Crystal & Symmetry & System & Functional & Ionization energy [eV] \\
\hline
scandium sesquitelluride & R$\bar{3}$m, No. 166 & nanosheet, N = 3 layers & PBE+D2 & 5.11 \\
ordered Ga$_{0.6}$Al$_{0.4}$As & R3m, No. 160 & (11$\bar{2}$0) facet, thickness t = 4.1 Å & PBE+D3(BJ) & 5.26 \\
ZrO2 & P42/nmc & (100) surface, 5.3 Å film & LDA & 4.91 \\
ordered Sn$_{0.5}$Ge$_{0.5}$O$_{2}$ & Cmmm, No. 65 & (010) facet, thickness t = 9.8 Å & LDA & 7.48 \\